DFT results

We ran DFT-PBEsol on the band of the symmetric C-H stretch of CH2 bonded to two C (mixed with the C-H stretch of CH bonded to two C and Ir; the higher in wavenumber of 2 such; 2 modes per cell) at the reacting site after the step O-H* + Ir(EtCp)(cod) → O-Ir(cod)* + EtCpH (cod = 1,5-cyclooctadiene) on hydroxylated α-cristobalite SiO$_{2}$(101) (single silanols, 4.9 OH/nm²) (cell covering 1.6 square nanometres) (remark: not checked against measurements; another conformer than in r2SCAN+rVV10; the product may have lower forms; rough, from few k-points) and found that its infrared intensity (per cell, summed over both in-plane directions) is 12 km/mol.